rock-salt zirconium nitride(1 0 0) slab by RPBE -> adsorption energy of CO by RPBE -0.682 eV
LaNb₃O₉ (space group #11), no spin by r2SCAN meta-GGA -> volume 14 Å³/atom
cubic cesium calcium chloride by r²SCAN+rVV10 -> calculated band gap 6.1 eV
CaCd₂Sb₂(0001) slab (space group #164), slab: large by the study of adsorption in HSE06 (starting from r²SCAN's structures) -> adsorption energy of CO by HSE06 -0.08 eV
Cu₈Hg₃WSi₄Te₈Se₈ (space group #1) by r²SCANh -> largest atomic moment 0.97 μB, magnetisation 0.03 T
AgCuAl₂Te₄ (space group #82) by r²SCAN+rVV10 -> shear modulus 21 GPa, Young's modulus 57 GPa
Bi₂₃TcTe₂₄Se₂₄ (space group #8) by HSE06 hybrid DFT -> calculated band gap 0.0 eV
SrErF₅ (space group #15) by r²SCAN+rVV10 -> density 6.35 g/cm³, energy above competing phases 16 meV/atom